First-principles data

Q: What does binary-encounter-Bethe (BEB) theory on G0W0 levels//ωB97X-D3(BJ) give for gaseous [GaBr3]2 (name: gallium tribromide dimer) (remark: not checked against measurements)?
A: The electron energy at the peak of the ionization cross section is 64 eV.

Q: What does binary-encounter-Bethe (BEB) theory on G0W0 levels//ωB97X-D3(BJ) give for gaseous ZnMe(Me-amd) (name: (N,N'-dimethylacetamidinato)(methyl)zinc) (remark: not checked against measurements)?
A: The electron energy at the peak of the ionization cross section is 80 eV.

Task: estimate the binary-encounter-Bethe (BEB) theory on G0W0 levels//ωB97X-D3(BJ) result for gaseous HC3N (name: cyanoacetylene) (remark: not checked against measurements).
Answer: electron energy at the peak of the ionization cross section 80 eV

Task: estimate the binary-encounter-Bethe (BEB) theory on G0W0 levels//ωB97X-D3(BJ) result for gaseous GaMe2(CH2Ph) (name: (benzyl)dimethylgallium) (remark: not checked against measurements).
Answer: electron energy at the peak of the ionization cross section 72 eV

Task: estimate the binary-encounter-Bethe (BEB) theory on G0W0 levels//ωB97X-D3(BJ) result for gaseous GaH2(OEt) (name: ethoxodihydridogallium) (remark: not checked against measurements).
Answer: electron energy at the peak of the ionization cross section 79 eV

Task: estimate the binary-encounter-Bethe (BEB) theory on G0W0 levels//ωB97X-D3(BJ) result for gaseous PH(NEtMe)2 (name: bis(ethylmethylamino)phosphine) (remark: not checked against measurements).
Answer: electron energy at the peak of the ionization cross section 72 eV

Q: What does binary-encounter-Bethe (BEB) theory on G0W0 levels//ωB97X-D3(BJ) give for gaseous TeBr4 (name: tellurium tetrabromide) (remark: not checked against measurements)?
A: The electron energy at the peak of the ionization cross section is 58 eV.

Q: What does binary-encounter-Bethe (BEB) theory on G0W0 levels//ωB97X-D3(BJ) give for gaseous Ge(tBu)Cl3 (name: (tert-butyl)trichlorogermane) (remark: not checked against measurements)?
A: The electron energy at the peak of the ionization cross section is 70 eV.